Formula & System & Theory & Remark & Result \\
\hline
zincite (zinc oxide) & copper replacing zinc, charge +1, spin 1, about C1 symmetry, nucleus: O with 1 Cu at 1.91 Å and 3 Zn at 1.99 to 2.02 Å, 1.91 Å from the atom with the most spin & DD-PBE0 on HSE06 geometries & - & isotropic ¹⁷O hyperfine constant A_iso -6.44 MHz; axial component of the ¹⁷O hyperfine tensor, (A∥ − A_iso)/2 5.27 MHz; spin density integrated over the atom's Voronoi cell 0.119 electrons \\
slab model of the orthorhombic Pca21 Hf₀.₅Zr₀.₅O₂ (100) surface (free-standing, 6 cation layers) & polar along c, Hf and Zr ordered in alternate layers, after adsorption of 1 H₂O on each face of the 26 Å² cell & LDA on r²SCAN+rVV10 geometries & not checked against measurements & excess energy over the bulk monoclinic (P21/c) polymorph and free H₂O molecules at 0 K 120.7 meV per cation; energy of the parent bulk crystal relative to the bulk monoclinic (P21/c) phase 43.3 meV per cation \\